First-principles data

compound	symmetry	system	method	remark	result
BaFeRhO6	P312	under 3 GPa	DFT-LDA	-	electronic density of states near the Fermi level (within about 0.2 eV) 0.317 states/eV per atom; spin polarisation of the electronic states near the Fermi level 21.98 %; maximum local spin moment 1.562 Bohr magnetons
WMoRu5Ir	P1	-	r²SCAN	-	mass density 14.42 g cm⁻³; mean nearest-neighbour distance 2.676 Å; unit-cell parameter a 6.984 Å; unit-cell parameter b 6.984 Å; cell length c 6.984 Å
In2B3NSb4	R3m	-	r²SCAN	-	cell volume per atom 20.6 Å3/atom
Hf2TiIrO8	C2/m	-4.5% (001) biaxial strain	HSE	-	maximum local spin moment 0.719 Bohr magnetons
Ti6NbAl5	Cmmm	-	GGA-PBEsol	-	electronic density of states near the Fermi level (within about 0.4 eV) 0.876 states/eV per atom
HfZr2TaTe8	C2/m	-	r²SCAN+rVV10	-	calculated band gap 0.00 eV
Zr2Si	I4/mcm	-	TPSS	-	electronic density of states near the Fermi level (within about 0.2 eV) 0.525 states/eV per atom
Ba2ZnBi2	Ibam	-2.4% [010] uniaxial strain	r²SCAN	-	strain energy per atom 4.771 meV per atom; σ_uniaxial (tensile > 0) -1.663 GPa
SrCu2GeSb2	P-3m1	+1% biaxial strain in the (0001) plane	r²SCAN	-	unit-cell parameter a 4.570 Å; cell length c 7.584 Å; mass density 6.426 g cm⁻³; mean nearest-neighbour distance 2.841 Å; minimum first-shell coordination distance d_min of Sr 3.347 Å; largest Sr–ligand distance in the first coordination shell 3.792 Å
Cs2KCrBrCl5	I4mm	-	DD-r²SCANH	-	magnetic moment per atom 0.30 μ_B/atom
YBa2Ag3O6	P4/mmm	under 4 GPa	HSE	-	calculated band gap 0.00 eV
Sr2RuAlO6	Fm-3m	-	r²SCAN	not the ground state	enthalpy of formation -2.65 eV atom⁻¹